First-principles data

Within vdW-DF2, a (101)-oriented BaCaSb surface (space group P4/nmm) (slab thickness = 12.9 Å) is found to have a work function Φ of 3.27 eV.
The point defect Br_S (site 1 of 5) in a sheet of TiMo₂S₅Se (1 of 15 replaced) was studied in PBEsol (remark: doubtful), where its work function Φ equals 5.60 eV.
Within r2SCAN, a (110)-oriented RhPt surface (space group P4/nmm) (slab thickness = 7.7 Å) is found to have a work function Φ of 5.37 eV.
The (11-20) surface of LaPt4CuGa2 (space group R-3m) (4.2 Å film) was studied in rev-vdW-DF2, where its work function Φ equals 4.77 eV.
The (010) surface of WAlO4 (space group P21/c) (6.8 Å film) was studied in PBEsol, where its work function Φ equals 4.58 eV.
A film with its surfaces parallel to the (100) planes of ZrPd₂Zn₂ (thickness: approx. 11 Å, indexing: ordered cell, substitution: Pt for outermost Pd) was studied in HSE06, where its work function Φ equals 4.53 eV.
a (11-20)-oriented Ni₇Cu₂ surface (space group P-31m) (slab thickness = 8.5 Å) was studied in HSE06 (remark: doubtful: the cells may be in different spin or electronic states, so their differences needn't come from the stated change), where its work function Φ equals 4.25 eV.
Within rVV10, a sheet of TaFeTe2 (space group P3m1) (3 layers) is found to have a work function Φ of 4.48 eV.
Within r²SCAN+rVV10, a sheet of WSnS4 (space group C2/m) (1 layer) is found to have a work function Φ of 6.07 eV.
Within r2SCAN, a (010)-oriented Ba₂SrPd surface (space group Immm) (slab thickness = 9.1 Å) is found to have a work function Φ of 2.28 eV.
a (10-10)-oriented Mg₃Sc₃CuGe₂ surface (space group P-62m) (slab thickness = 6.0 Å) was studied in r2SCAN, where its work function Φ equals 3.39 eV.
Within r²SCAN+D3(BJ)-ATM, a (10-10)-oriented Hf₆GaSb₂ surface (space group P-62m) (slab thickness = 13.0 Å) is found to have a work function Φ of 3.86 eV.